Calculated properties

- 4H-SiC, Mn$_{\mathrm{i}}$ defect, in the lowest-energy configuration along its migration path: PBEsol (remark: not checked against measurements) V$_{rel}$ (q = +2, E$_{F}$ = VBM) 11.4 Å³, V$_{rel}$ (q = +2, E$_{F}$ = CBM) 11.8 Å³
- m-HfO$_{2}$, (Cu$_{\mathrm{i}}$–Mg$_{\mathrm{Hf}}$) defect complex, lowest-energy configuration for each charge state: DD-r2SCAN (remark: not checked against measurements) V$_{rel}$ (q = 0) 4.8 Å³
- Si, Ti$_{\mathrm{i}}$ defect, in the lowest-energy configuration along its migration path: PBEsol (remark: the same calculation in r2SCAN missed its lab check) V$_{rel}$ (q = 0) 3.4 Å³
- GaN, Fe$_{\mathrm{i}}$ defect, lowest-energy configuration for each charge state: r2SCAN (remark: not checked against measurements) V$_{rel}$ (q = +1, E$_{F}$ = VBM) 12.1 Å³, V$_{rel}$ (q = +1, E$_{F}$ = CBM) 17.8 Å³, dE_f/dε_∥ ((001) biaxial strain, tension positive, charge state +1, E$_{F}$ = E$_{VBM}$) -277 meV/%, strain coefficient of the formation energy for uniaxial stress along [100], tension positive, charge state q = +1, E$_{F}$ = VBM -94 meV/%
- α-quartz SiO2 [P3221], interstitial Pd, in the lowest form on its migration path: PBEsol (remark: a rival form or path lies close; not checked against measurements) V$_{rel}$ (q = +1, E$_{F}$ = VBM) 10.4 Å³, V$_{rel}$ (q = +1, E$_{F}$ = CBM) 22.9 Å³
- beta-Si$_{3}$N$_{4}$, V$_{\mathrm{N}}$ defect, lowest-energy configuration for each charge state: DD-r2SCAN (remark: not checked against measurements) V$_{rel}$ (q = -1, E$_{F}$ = VBM) -2.8 Å³, V$_{rel}$ (q = -1, E$_{F}$ = CBM) -5.0 Å³, dE_f/dε_∥ ((001) biaxial strain, tension positive, charge state -1, E$_{F}$ = E$_{VBM}$) 300 meV/%, dE_f/dε for uniaxial stress ∥ [100] (ε > 0 in tension, q = -1, E$_{F}$ = E$_{VBM}$, min. over orientations) 20 meV/%, strain coefficient of the formation energy (tension positive) for uniaxial loading along [100] with free lateral relaxation, most positive over orientations, charge -1, Fermi level at E$_{V}$ 153 meV/%
- monoclinic ZrO$_{2}$ [P2$_{1}$/c], Ag$_{\mathrm{Zr}}$ defect, lowest-energy configuration for each charge state: DD-r2SCAN (remark: not checked against measurements) V$_{rel}$ (q = -3, E$_{F}$ = VBM) 12.5 Å³, V$_{rel}$ (q = -3, E$_{F}$ = CBM) 11.6 Å³, dE_f/dε_∥ ((001) biaxial strain, tension positive, charge state -3, E$_{F}$ = E$_{VBM}$) -312 meV/%, strain coefficient of the formation energy for uniaxial stress along [100], tension positive, charge state q = -3, E$_{F}$ = VBM -168 meV/%